First-principles data

Crystal	Symmetry	Case	Theory	Remark	Pair interaction energy (negative = attractive) [eV]
triclinic Ge7SbSSe6Te	P1	close pair	HSE	doubtful: it includes the strain energy of another functional's geometry	-0.529
triclinic Ti5Zr3PN7	P1	close pair	PET-OMAD-S (machine-learned potential)	-	-0.345
Y7TaIr6Au2	I4mm	close pair	HSE	doubtful: it includes the strain energy of another functional's geometry	-0.694
Ge9S9AsSe8	-	freestanding sheet, close pair	DFT-LDA	doubtful: it includes the strain energy of another functional's geometry	-1.233
triclinic Al2Ga3B10P15	P1	far pair	r²SCAN	doubtful: the reference from which the result counts may be unsound	-0.057
As14Au2Te19	P1	far pair	optB88-vdW	doubtful: it includes the strain energy of another functional's geometry	-0.280
trigonal W9Nb3S16Cl2Te6	P3	close pair	r²SCAN	doubtful: it includes the strain energy of another functional's geometry	0.601
monoclinic Pb2Al16Ga9P18As9	Cm	close pair	PET-OMat-S (machine-learned potential)	doubtful: the cell, or its vacuum, may be too small for this result	0.253
triclinic Sn2Zn2Ag4S2Te5I	P1	far pair	rVV10+U	doubtful: it includes the strain energy of another functional's geometry	0.091
monoclinic Pd9Te16N2	C2/m	close pair	HISS	doubtful: it includes the strain energy of another functional's geometry	-0.692
CuAu11Si2	Immm	middle pair	HSE	doubtful: it includes the strain energy of another functional's geometry	-0.040
triclinic Zn2Hg3Mg2SbTe6	P1	middle pair	PET-OMAD-S (machine-learned potential)	doubtful: the cells may differ in a second way, such as a distortion that only some of them made, so their differences needn't come from the stated change	0.401
triclinic Au2Zn13Cd3Se12Te6	P1	close pair	GGA-PBEsol	doubtful: the reference from which the result counts may be unsound	-0.622
triclinic WSi5C5N	P1	close pair	GGA-PBEsol	doubtful: the cell, or its vacuum, may be too small for this result	0.027
orthorhombic Ag5CdY3Sr6	Cmmm	close pair	r2SCAN+D3(BJ)-ATM	doubtful: it includes the strain energy of another functional's geometry	-0.024
orthorhombic TaSc10Ge5	Amm2	middle pair	HSE	doubtful: it includes the strain energy of another functional's geometry	0.045